Calculated properties

4H-Ag (P63/mmc), started as P63/mmc by DFT-r2SCAN -> calculated band gap 0.00 eV; vs measured: Ag (phase not stated): band gap 0 eV (a metal, no gap)